First-principles data

Formula; Space group; System; Functional; Remark; Result
Cs2V2O6·H2O; Pbcm, orthorhombic; -; DFT-r2SCAN; -; "E_hull 1 meV/atom; atomization energy per atom 4.92 eV/atom; theoretical density 3.41 g/cm3"
TlUH2F8; P-1, triclinic; -; r2SCAN+rVV10; -; "magnitude of the spin contribution to the uranium magnetic moment in the presence of SOC 0.80 μ_B; total spin moment (SOC included) 0.94 μB per formula unit"
NiAsS; P213; -; DFT-r2SCAN; -; "μ_0M_s 0.046 T; spin polarisation at the Fermi level -40 %"
MnPd9In2; P4/mmm; -; DFT-r2SCAN; metallic, and in good metals electrons carry most of the heat; "bulk/shear modulus ratio 3.48; longitudinal wave speed cL 4.50 km/s; transverse sound velocity 2.05 km/s; average elastic wave velocity vm 2.31 km/s; θ_Debye 275 K; lower limit of lattice thermal conductivity 0.77 W/m-K"
plutonium sulfide (Pu5S6); C2/m, monoclinic; -; DFT-r2SCAN; -; heat of formation -2.16 eV/atom
SrPd4Sn2; P42/mnm; 119Sn Mössbauer spectrum; DFT-r2SCAN; -; "Sn Mössbauer shift δ (w.r.t. CaSnO3 or SnO2) 1.84 mm/s; Mössbauer quadrupole splitting of tin -0.67 mm/s; main component Vzz of the EFG tensor at Sn 8.05 ×10²¹ V/m²; η of the EFG at Sn 0.06"
Tl2AgGeCl5; Cmc2_1, orthorhombic; -; r2SCAN+rVV10; -; "centre of gravity of the occupied Ge 4s states with respect to the top of the valence band -5.94 eV; n(Ge 4p) per atom summed over filled states 1.5; n(Cl 3p) per atom summed over filled states 5.4; centre of gravity of the occupied Cl 3p states with respect to the top of the valence band -2.63 eV"
Ba2ScUO6; Fm-3m; -; r2SCAN+U; -; total magnetic moment per atom 0.00 μB/atom
GdPd2Ge; Pnma; -; DFT-r2SCAN; -; "n(Gd 5d) per atom summed over filled states 2.0; mean energy of the filled gadolinium 5d states measured from the Fermi level -2.82 eV; n(Gd 4f) per atom summed over filled states 7.1; mean energy of the filled gadolinium 4f states measured from the Fermi level -5.56 eV; n(Pd 4d) per atom summed over filled states 9.3; mean energy of the filled palladium 4d states measured from the Fermi level -3.49 eV"
thallium yttrium uranium telluride (Tl3Y3UTe8); R-3m, rhombohedral; -; r2SCAN+rVV10; -; "fully spin-polarised energy range at the top of the valence band 0.15 eV; energy of the other spin channel's band edge above the conduction band minimum 0.87 eV"
AgGaSiS4; I-4, tetragonal; -; DFT-r2SCAN; -; energy offset between the first and second valence bands 0.33 eV
sodium mercury manganese chloride (NaHgMnCl6); C2/c, monoclinic; -; r2SCAN+U+rVV10; -; "shortest Mn–Cl bond length 2.30 Å; shortest Hg–Cl bond length 2.53 Å; shortest Na–Cl bond length 2.73 Å"
Mg2PdAu8 intermetallic; C2/m, monoclinic; -; DFT-r2SCAN; -; "Bader volume averaged over Mg sites 5.5 Å^3; Bader volume averaged over Pd sites 18.1 Å^3; Bader volume averaged over Au sites 19.9 Å^3"
Mo2Co intermetallic; I4/mcm, tetragonal; -; DFT-r2SCAN; -; "ε2^inter(3 eV) 29; ε2^inter(5 eV) 12"
Np(IO3)4; P4_2/n, tetragonal; -; r2SCAN+rVV10 shifted to the HSE06 gap; -; "refractive index extrapolated to infinite wavelength 2.01; optical permittivity ε_opt 4.04; index of refraction at 589 nm 2.05; birefringence in the long-wavelength limit 0.078; refractive-index anisotropy at 589 nm 0.086; V-number 34"
Nb2FePdSn2 intermetallic; I-42d, tetragonal; -; DFT-r2SCAN; -; "calculated smallest direct gap 0.81 eV; calculated band gap including spin-orbit coupling 0.65 eV"